| crystal | symmetry | system | functional | work function [eV] |
|---|---|---|---|---|
| orthorhombic MgSn | Pmmn | (100) surface plane, 8.9 Å film | DFT-LDA | 4.08 |